Simulation summary

Al2Y (Fd-3m), substitutional Al on the Y sublattice paired with a single Y vacancy
functional: GGA-PBEsol
remark: the same calculation in r2SCAN missed its lab check on diffusion in compounds
migration barrier: 1.36 eV
activation energy of diffusion, formation plus migration (stoichiometric crystal at 300 °C): 5.07 eV

NiAl (Pm-3m), Al migration by the vacancy mechanism, self-diffusion
functional: r2SCAN meta-GGA
remark: not checked against measurements; an upper bound; activation energies built on it missed their lab check
migration barrier (in all three dimensions): 2.04 eV

diamond cubic silicon (Fd-3m), migration of the Te_Si–V_Si pair, path: the lowest for long-range travel, charge 0
functional: GGA-PBEsol
remark: a change of spin could lower the barrier
migration barrier: 1.60 eV

tetragonal germania, hydrogen hopping between interstitial positions, path: the lowest for long-range travel along one line, charge +1
functional: r2SCAN meta-GGA
remark: not checked against measurements
migration barrier: 0.70 eV
migration volume (positive if pressure raises the barrier): -0.3 Å³
slope of the migration barrier with tensile biaxial strain in the (001) plane: -3 meV/%
slope of the migration barrier with tensile strain under uniaxial stress along [100] (minimum over orientations): -16 meV/%
slope of the migration barrier with tensile strain under uniaxial stress along [100] (maximum over orientations): 15 meV/%

niobium nitride (P-6m2), ruthenium diffusion by exchange with a vacancy, replacing nitrogen, with a nitrogen-site vacancy as its partner
functional: optB86b-vdW on r2SCAN geometries
remark: not checked against measurements; a lower path may be missing; activation energies built on it missed their lab check
migration barrier (within the (001) plane): 3.26 eV
top of the highest hop in which the guest moves (above the lowest guest-vacancy pair): 2.06 eV

Ti vacancy on Al/Ti-terminated D022 Al3Ti(112), without surface reconstruction
functional: RPBE
remark: the same calculation in r2SCAN missed its lab check on pure metals' adatoms; uses lower magnetic states in which it wasn't relaxed; this ideal face wouldn't be stable in equilibrium
migration barrier (along [11-1]): 3.86 eV

Zr3Al (Pm-3m), Al on Zr's site paired with one Zr vacancy
functional: r2SCAN meta-GGA
remark: this method missed its lab check on diffusion in compounds
migration barrier: 1.05 eV
activation energy of diffusion, formation plus migration (stoichiometric crystal at 300 °C): 3.92 eV

α-aluminum oxide, nitrogen hopping between interstitial positions, path: the lowest for long-range travel, charge +3
functional: r2SCAN meta-GGA
remark: depends on the cell's size; not checked against measurements
migration barrier: 2.94 eV
migration volume (positive if pressure raises the barrier): 5.0 Å³
slope of the migration barrier with tensile biaxial strain in the (001) plane: -358 meV/%
slope of the migration barrier with tensile strain under uniaxial stress along [100] (minimum over orientations): -188 meV/%
slope of the migration barrier with tensile strain under uniaxial stress along [100] (maximum over orientations): -34 meV/%

diffusion of the Sc vacancy along the coincidence interface of Al3Sc(111) with Ru(0001), matched at 3:13 surface cells, rotated by 16.1°, Ru strained by 2.7% and 2.7%
functional: GGA-PBEsol
remark: the same calculation in r2SCAN missed its lab check; an idealized interface
migration barrier (along [10-1]): 1.89 eV
migration barrier (along [-12-1]): 1.89 eV
migration barrier in the easiest direction minus the bulk's: -1.64 eV
migration barrier in the easiest direction minus the bulk's, plus the segregation energy: -2.30 eV

CoSi2 (Fm-3m), Co migration by the vacancy mechanism, self-diffusion
functional: r2SCAN meta-GGA
remark: not checked against measurements; activation energies built on it missed their lab check
migration barrier (in all three dimensions): 2.54 eV

Ti2CN (I41/amd), cobalt diffusion by exchange with a vacancy, ordered-alloy cell, substitutional defect at Ti as a complex with a Ti monovacancy
functional: RPBE on r2SCAN geometries
remark: not checked against measurements; activation energies built on it missed their lab check
migration barrier (in all three dimensions): 3.36 eV
top of the highest hop in which the guest moves (above the lowest guest-vacancy pair): 1.89 eV

hafnium nitride (Fm-3m), aluminum hopping between interstitial positions
functional: optB86b-vdW on r2SCAN geometries
remark: not checked against measurements
migration barrier (in all three dimensions): 2.07 eV
solution energy at the highest saddle (against bulk Al): 11.16 eV
energy of the true interstitial above the lowest form, where it takes a host atom's site: 0.25 eV
migration barrier as a true interstitial, never resting on a host atom's site: 1.83 eV